clean (111) surface of iridium, B atom (in B2H3; bonded to 2 H and B, and to 2 Ir of the surface; one of 2 alike) of reacted B2H6 (split into B2H3 (on Ir) and 3 × H (on Ir)), coverage 0.98 per nm²
functional: RPBE ΔSCF on r2SCAN+rVV10 geometries
remark: not checked against measurements; other products may be lower
B 1s core-level shift relative to B bonded to 4 H and one B in gas-phase B2H6 after adding the work function of the adsorbate-free surface: -2.75 eV

ordered Hf0.5Zr0.5O2 [Pc], Si-on-Hf substitution, polar orthorhombic phase, Hf and Zr in alternate (001) planes, charge 0, C1 symmetry
functional: r²SCAN
remark: the structure may be metastable in r2SCAN
average distance between the defect Si atom and 3 neighboring O atoms: 1.627 Å
net spin magnetic moment: 0 μ_B

amorphous InGaZnO4 surface with an OH density of 6.9 nm⁻², reaction O-H* + Ta(NtBu)(NEt2)3 → O-Ta(NtBu)(NEt2)2* + HNEt2 (first ligand exchange), 1.16 nm² cell
functional: HSE06-D3(BJ)//r2SCAN+rVV10
remark: not checked against measurements; includes a rearrangement after desorption; one patch of a glass that a learned potential made
energy needed to release the adsorbed product into the gas phase: -0.19 eV

Al(C2H5)3F* -> Al(C2H5)3* + F* on γ-TiAl(110) with Al termination
functional: r2SCAN+rVV10//rev-vdW-DF2
remark: this method puts whole depositions too far uphill; the slab's lower magnetic state isn't used
energy change of the surface reaction, each species adsorbed on its own: 0.25 eV

HF adsorbed on a bare In0.5Ga0.5As(110) slab, coverage 0.69 per nm², intact
functional: rev-vdW-DF2//r2SCAN+rVV10
remark: the same calculation in r2SCAN+rVV10 missed its lab check; the alloy is an ordered stand-in
E_ads (negative for stable adsorption): -0.51 eV

amorphous In-Zn mixed oxide with a molar In-to-Zn ratio of 1:5, O atom (bonded to 3 In and 1 Zn; 3.58 Å from the defect) at interstitial H (charge -1; as H on metal; nearest metals Zn at 1.7 Å, Zn at 1.9 Å, In at 2.5 Å, Zn at 2.6 Å and Zn at 2.7 Å)
functional: r²SCAN
remark: such values missed their lab check; a learned potential made the glass; usually not the lowest form at this charge
¹⁷O quadrupole coupling constant (C_Q): 2.94 MHz
EFG asymmetry parameter η: 0.88

2H-aluminum nitride, Cd-on-Al substitution, charge -1, no free-carrier scattering, 1e20 defects/cm³
functional: HSE06 (partly with r2SCAN force constants) + T-matrix and Boltzmann transport
remark: the same calculation in r2SCAN missed its lab check on dopants that give free carriers; from a small supercell, whose images affect the defect strongly
average defect scattering rate of 2 THz phonons from mass contrast alone: 1.6 ns⁻¹
average defect scattering rate of 3 THz phonons from mass contrast alone: 14 ns⁻¹
average defect scattering rate of 4 THz phonons from mass contrast alone: 120 ns⁻¹
average defect scattering rate of 6 THz phonons from mass contrast alone: 150 ns⁻¹
average defect scattering rate of 8 THz phonons from mass contrast alone: 60 ns⁻¹
average defect scattering rate of 12 THz phonons from mass contrast alone: 68 ns⁻¹

SiH3(NMe2) adsorbed on TiN(111), with a full layer of O in the places of the next N, and H on one O in three, coverage 1.08 per nm², intact
functional: r2SCAN+rVV10
remark: an idealized termination
Bader charge on the adsorbate (net, positive for electron loss): 0.12 e
work function change upon adsorption: -0.52 eV

HfO2 (polar orthorhombic, No. 29) doped with Gd and Nb on 6.25% and 6.25% of the cation sites respectively, stress-free, one quasi-random Hf28Gd2Nb2O64 cell
functional: r2SCAN+rVV10
mean Bader net atomic charge on gadolinium: 2.21 e
mean Bader net atomic charge on hafnium: 2.73 e
mean Bader net atomic charge on niobium: 2.88 e
mean Bader net atomic charge on oxygen: -1.35 e

C on B's site beside C on N's site in free-standing monolayer h-BN
functional: r2SCAN+rVV10
remark: not checked against measurements
binding energy (energy cost of separating the pair) for neutral pair from neutral constituents: 4.00 eV

Ti5P3 [Pnma]
functional: r2SCAN+rVV10//rev-vdW-DF2
remark: not checked against measurements
formation free energy at 200 °C with harmonic phonons, referenced to solid Ti and black phosphorus: -1.229 eV atom⁻¹
formation free energy at 300 °C with harmonic phonons, referenced to solid Ti and black phosphorus: -1.224 eV atom⁻¹
formation free energy at 400 °C with harmonic phonons, referenced to solid Ti and black phosphorus: -1.219 eV atom⁻¹

quartz (silicon dioxide) [P3221], pair made of a F-on-O substitution and a F-on-O substitution, charge +1, spin 1/2, about C1 symmetry, nucleus: O with 2 Si at 1.60 to 1.63 Å, 1.6 Å from the atom with the most spin
functional: PBEsol on HSE06 geometries
remark: this charge is never the stable one
isotropic ¹⁷O hyperfine constant A_iso: -48.5 MHz
¹⁷O axial hyperfine parameter b with A∥ = a + 2b: -4.95 MHz
¹⁷O quadrupole coupling constant: -5.56 MHz
net spin within the atom's Voronoi cell: 0.033 electrons